## α-cristobalite SiO2(101) with 4.9 Si-H per nm², etch step (*O)3SiH + HF(g) + HF(g) → (*O)3SiF + HF(g) + H2(g) (HF replacing H, with a second HF as the proton's relay), in-plane cell area of 1.63 nm²
HSE06-D3(BJ)//r²SCAN+rVV10 results
remark: not checked against measurements
ΔE_ads of the co-adsorbed reactant pair (negative if favorable): -0.66 eV
ΣE(isolated products) − ΣE(isolated reactants): -1.32 eV
E(adsorbed products) − E(separated reactants): -1.65 eV
total desorption energy of the two gaseous products: 0.32 eV